DFT results

Crystal & Space group & System & Method & ⁷⁵As nuclear quadrupole coupling constant [MHz] & Atomic spin population (Voronoi partitioning) [electrons] \\
\hline
zincblende gallium arsenide & F-43m & vanadium dopant on a gallium site, charge 0, spin 1, about Td symmetry, nucleus: As with 3 Ga at 2.45 to 2.46 Å and 1 V at 2.47 Å, 2.47 Å from the atom with the most spin, mean of 4 alike & DD-PBE0 on HSE06 geometries & -75.4 & -0.040 \\